BaSrSi2O6 (space group P21) by DFT (r2SCAN) => B0 62 GPa
TmRhIn (space group P-62m) by DFT-PBE => B0 102 GPa
sodium indate (space group R-3m, No. 166) by DFT (r2SCAN) => B0 105 GPa
Ba3PBr3 (space group P2_1/m, No. 11) by DFT (r2SCAN) => B0 22 GPa